Simulation summary

single-layer PdSe2 contacted by AuIn2(111) was studied in r2SCAN+rVV10 with HSE06 band edges (remark: the sheet didn't stay whole; this method failed a lab check: a barrier's change between two contacts, against spectra), where its n-type Schottky barrier equals 0.721 eV and its p-type Schottky barrier equals 1.524 eV.